Calculated properties

Compound; Symmetry; Method; Maximum on-site magnetic moment [μ_B]; Magnetic polarization J [T]; Magnitude of the spin polarization at the Fermi level [%]; Energy by which FM order is favored over the best competing order [meV per magnetic atom]
OSeV; Pnma; r2SCAN+rVV10; 1.29; 0.40; 64; 10
LaMn2N3Ni; I4/mmm; DFT (r2SCAN); 3.19; 0.01; 27; -68